Computed values

Task: estimate the r2SCAN shifted to the HSE06 gap result for InV₉S₁₂ [R3̄].
Answer: refractive index at 589 nm (across c) 3.45 and refractive index at 589 nm (along c) 3.80